{"compound": "Au2SnP2", "space_group": "P-3m1", "method": "PET-MAD-S 1.6 (machine-learned potential)", "Hill shear modulus [GPa]": 23.55, "aggregate Young's modulus Y (VRH) [GPa]": 64.62, "C11 [GPa]": 95.00, "C12 [GPa]": 68.11, "C13 [GPa]": 82.41, "C33 [GPa]": 121.3}
{"compound": "Hf2ZrSn2Se10", "space_group": "P-3m1", "method": "PET-MAD-S 1.6+D3(BJ) (machine-learned potential)", "Hill shear modulus [GPa]": 20.58, "aggregate Young's modulus Y (VRH) [GPa]": 51.53, "C11 [GPa]": 112.0, "C12 [GPa]": 28.10, "C13 [GPa]": 11.21, "C33 [GPa]": 36.82}
{"compound": "CoVRhSe4", "space_group": "Cm", "method": "PET-OMat-S (machine-learned potential)", "Hill shear modulus [GPa]": 39.88, "aggregate Young's modulus Y (VRH) [GPa]": 102.7, "ν_H": 0.287, "v_L (polycrystal) [km s⁻¹]": 4.314, "isotropic aggregate V_S [km s⁻¹]": 2.356, "Debye temperature from elastic wave velocities [K]": 301.6}
{"compound": "RhNi2Cu2Al5", "space_group": "P4mm", "method": "PET-OMat-S (machine-learned potential)", "Hill shear modulus [GPa]": 56.37, "aggregate Young's modulus Y (VRH) [GPa]": 149.8, "C11 [GPa]": 178.9, "C12 [GPa]": 126.1, "C13 [GPa]": 130.4, "C33 [GPa]": 178.2}